formula; space group; case; method; remark; maximum zone-center phonon frequency (no LO-TO splitting) [cm⁻¹]
LaRu2Zn3; P6/mmm; -; SevenNet-l3i5 (machine-learned potential); without LO-TO splitting; 250
Ti3Pt4; I4/mmm; -; DFT-PBEsol; without LO-TO splitting; 272
Ga2AlBAs4; P-42m; -; DFT-r2SCAN; without LO-TO splitting; 521
CsRb2Na3Sb2; R-3m; -; MACE-MPA-0 (machine-learned potential); without LO-TO splitting; 255
Ti2SnS5Se; P3m1; on the lattice of Hf2SnS5Se; r2SCAN+D3(BJ); without LO-TO splitting; 356
ordered Cd0.2Mg0.8O; I-4m2; -; DFT-PBEsol; without LO-TO splitting; 634
WRuCo2; I-4m2; -; DFT-r2SCAN; without LO-TO splitting; 250
ordered CdS0.25Se0.5Te0.25; R3m; -1% biaxial strain in the (10-10) plane; DFT-PBEsol; without LO-TO splitting; 275
ilmenite-type ZnSiO3; R-3; at 2.5 GPa; DFT-r2SCAN; without LO-TO splitting; 803
ordered K0.25Rb0.75SrBi; I4mm; +1.2% biaxial strain in the (001) plane; DFT-HSE06; without LO-TO splitting; 142
SnCl2; C2/m; -; r2SCAN+rVV10; without LO-TO splitting; 242
Sr2OI2; Ibam; +2% biaxial strain in the (100) plane; DFT-PBEsol; without LO-TO splitting; 437
B20 RuSi; -; -1% biaxial strain in the (111) plane; DFT-PBEsol; without LO-TO splitting; 457
ordered Hf0.25Zr0.25Ti0.5S2; P3m1; -2% uniaxial strain along [11-20]; r2SCAN+D3(BJ); without LO-TO splitting; 385
Al2Se2Te; I4_1md; -; DFT-r2SCAN; without LO-TO splitting; 432
La2YSnN; P4/mmm; -; PET-OMAD-S (machine-learned potential); without LO-TO splitting; 306